DFT results

Formula	Space group	Case	Functional	Remark	Result
RbCu2Br3	Cmcm	neutral Cu vacancy, 24-atom cell	DFT (PBEsol)	-	total magnetic moment per cell 1 Bohr magnetons; maximum site-projected spin moment 0.123 Bohr magnetons
Y$_{2}$LuAlO$_{6}$	R-3, No. 148	neutral missing Y atom (VY), supercell of 30 atoms	DFT (PBEsol)	doubtful: the moment doesn't fit the electron count, so bands are partly filled on this k-mesh	total magnetic moment per cell 1.907 Bohr magnetons; maximum site-projected spin moment 0.434 Bohr magnetons
WMo$_{2}$VTe$_{8}$	P3m1, No. 156	neutral missing Te atom (Va$_{Te}$) (site 2 of 8), supercell of 36 atoms	BEEF-vdW	-	total magnetic moment per cell 4.97 Bohr magnetons; maximum site-projected spin moment 0.985 Bohr magnetons
Pb$_{3}$CdS$_{2}$Se$_{2}$	R3m, No. 160	As-for-S substitution (AsS) (next to 3 Cd and 3 Pb), 1 in every 8 substituted	mBEEF	doubtful: the moment doesn't fit the electron count, so bands are partly filled on this k-mesh	total magnetic moment per cell 0.855 Bohr magnetons; maximum site-projected spin moment 0.165 Bohr magnetons
WO$_{3}$ (tungsten(VI) oxide)	P-42$_{1}$m, No. 113	Au-for-W substitution (AuW), 1 in every 8 substituted	TASK	doubtful	total magnetic moment per cell 1 Bohr magnetons
ilmenite NiTiO3	R-3	Cu substituting for Ni, 12.5% Cu	hybrid DFT (HSE06)	not the ground state; doubtful	total magnetic moment per cell 15 Bohr magnetons
InAl7N8	Cm	neutral Al vacancy (site 4 of 5), 32-atom cell	DFT (PBEsol)	doubtful: the moment doesn't fit the electron count, so bands are partly filled on this k-mesh	total magnetic moment per cell 1.875 Bohr magnetons; maximum site-projected spin moment 0.453 Bohr magnetons
LaPbSbO6	P312	neutral H interstitial, 27-atom cell	DFT (r2SCAN)	-	total magnetic moment per cell 1 Bohr magnetons; maximum site-projected spin moment 0.197 Bohr magnetons
In$_{2}$Ga$_{4}$Te$_{3}$S$_{3}$	-	Sb-for-Te substitution (SbTe) (next to 1 Ga and 2 In) in a sheet, dopant: Sb, 16.7%	hybrid DFT (HSE06)	doubtful	total magnetic moment per cell 0.000 Bohr magnetons; maximum site-projected spin moment 0.000 Bohr magnetons
In$_{2}$S$_{3}$ (indium(III) sulfide)	R-3c, No. 167	Nb-for-In substitution (NbIn), 1 in every 12 substituted	N12	doubtful: the moment doesn't fit the electron count, so bands are partly filled on this k-mesh	total magnetic moment per cell 0.626 Bohr magnetons; maximum site-projected spin moment 0.296 Bohr magnetons
LiF (lithium fluoride)	I4/mmm, No. 139	neutral missing Li atom (VLi), biaxial ε$_{∥}$ = -1.6% on (001), 32 atoms/cell	DFT (PBEsol)	-	total magnetic moment per cell 0.999 Bohr magnetons; maximum site-projected spin moment 0.087 Bohr magnetons
Rb2KTlBr4	P2/m	neutral Br vacancy (next to 2 K, 3 Rb and 1 Tl), 32-atom cell	DFT (PBEsol)	-	total magnetic moment per cell 1 Bohr magnetons; maximum site-projected spin moment 0.171 Bohr magnetons
YVO4	I41/amd	Ge substituting for O, 1 in 24	r2SCAN+rVV10	-	total magnetic moment per cell 2 Bohr magnetons; maximum site-projected spin moment 0.692 Bohr magnetons
MnFe$_{3}$PdNi	Pm, No. 6	Co-for-Pd substitution (CoPd), 1 in every 6 substituted	hybrid DFT (HSE06)	doubtful: a reported test of magnetic order or of stability may not show what is said of it	total magnetic moment per cell 88.82 Bohr magnetons; maximum site-projected spin moment 3.946 Bohr magnetons
Bi$_{2}$Si$_{3}$O$_{9}$	P6$_{3}$/m, No. 176	Au-for-Si substitution (AuSi), 1 in every 6 substituted	DFT (PBEsol)	-	total magnetic moment per cell 0.999 Bohr magnetons; maximum site-projected spin moment 0.254 Bohr magnetons
Cs2Se2O5	P1	neutral Cs vacancy (7-fold site), 27-atom cell	DFT (r2SCAN)	-	total magnetic moment per cell 1 Bohr magnetons; maximum site-projected spin moment 0.144 Bohr magnetons
HfV2O7	Pa-3	Re substituting for V, 1 in 8	r2SCAN+D3(BJ)-ATM	-	total magnetic moment per cell 2 Bohr magnetons; maximum site-projected spin moment 0.606 Bohr magnetons
AgNCO	P2$_{1}$/m, No. 11	Be-for-N substitution (BeN), 1 in every 12 substituted	rVV10	-	total magnetic moment per cell 1 Bohr magnetons; maximum site-projected spin moment 0.080 Bohr magnetons
GaAs (gallium(III) arsenide)	-	Ir-for-Ga substitution (IrGa), 1 in every 16 substituted	DFT (PBEsol)	doubtful: the moment doesn't fit the electron count, so bands are partly filled on this k-mesh	total magnetic moment per cell 0.666 Bohr magnetons; maximum site-projected spin moment 0.211 Bohr magnetons
indium vanadate-V	-	W-for-vanadium substitution (W$_{V}$), 1 in every 4 substituted	DFT (r2SCAN)	-	total magnetic moment per cell 1 Bohr magnetons; maximum site-projected spin moment 0.384 Bohr magnetons
In$_{2}$AlPAs$_{2}$	P3m1, No. 156	neutral antisite In on the As sublattice (InAs) (site 2 of 4), supercell of 48 atoms	mBEEF	doubtful	total magnetic moment per cell 0.218 Bohr magnetons; maximum site-projected spin moment 0.032 Bohr magnetons
Rb$_{2}$ZnTe$_{2}$	Ibam, No. 72	P-for-Te substitution (PTe), 1 in every 12 substituted	PBEsol+D3	-	total magnetic moment per cell 1 Bohr magnetons; maximum site-projected spin moment 0.694 Bohr magnetons
AgCu$_{2}$MnSe$_{4}$	I-42m, No. 121	Cd-for-Ag substitution (CdAg), 1 in every 4 substituted	hybrid DFT (HSE06)	-	total magnetic moment per cell 9.005 Bohr magnetons; maximum site-projected spin moment 3.854 Bohr magnetons
MnSb$_{2}$S$_{4}$	P-1, No. 2	Se-for-S substitution (SeS) (site 4 of 4), 1 in every 16 substituted	rVV10	not the ground state	total magnetic moment per cell 20 Bohr magnetons; maximum site-projected spin moment 4.273 Bohr magnetons
triclinic CaGe$_{2}$O$_{5}$	-	Nb-for-Ca substitution (NbCa), dopant: Nb, 16.7%	DFT (r2SCAN)	doubtful: the moment doesn't fit the electron count, so bands are partly filled on this k-mesh	total magnetic moment per cell 2.134 Bohr magnetons; maximum site-projected spin moment 1.171 Bohr magnetons
scheelite-type calcium tungsten oxide	-	Zr-for-Ca substitution (ZrCa), dopant: Zr, 25%	DFT-LDA	doubtful: the moment doesn't fit the electron count, so bands are partly filled on this k-mesh	total magnetic moment per cell 1.021 Bohr magnetons; maximum site-projected spin moment 0.262 Bohr magnetons
HfTaFe$_{4}$	F-43m, No. 216	Al-for-Fe substitution (AlFe), 1 in every 16 substituted	DFT (r2SCAN)	doubtful	total magnetic moment per cell 26.65 Bohr magnetons
ordered In$_{0.625}$Al$_{0.375}$As	Cm, No. 8	Fe-for-Al substitution (FeAl) (site 2 of 3), 1 in every 6 substituted	r2SCAN+rVV10	-	total magnetic moment per cell 5 Bohr magnetons; maximum site-projected spin moment 3.659 Bohr magnetons
Co$_{3}$Cu$_{2}$	Cm, No. 8	neutral N interstitial (N$_{i}$), supercell of 30 atoms	DFT (r2SCAN)	doubtful	total magnetic moment per cell 32.1 Bohr magnetons
Sr$_{2}$H$_{3}$B$_{5}$O$_{11}$	C2, No. 5	neutral missing B atom (VB) (site 1 of 3), supercell of 42 atoms	DFT (PBEsol)	-	total magnetic moment per cell 3 Bohr magnetons; maximum site-projected spin moment 0.501 Bohr magnetons
Cs$_{2}$NaAlF$_{6}$	Fm-3m, No. 225	neutral antisite Na on the Al sublattice (NaAl), supercell of 40 atoms	DFT (PBEsol)	-	total magnetic moment per cell 2 Bohr magnetons; maximum site-projected spin moment 0.212 Bohr magnetons
hexagonal BaTiO3	P63/mmc	P substituting for O (site 1 of 2), 1 in 18	DFT (PBEsol)	doubtful	total magnetic moment per cell 0.200 Bohr magnetons; maximum site-projected spin moment 0.088 Bohr magnetons